Calculated properties

Mg2AgAlS4 in Ama2, orthorhombic | PET-MAD-S 1.6 (machine-learned potential) | B_0 63 GPa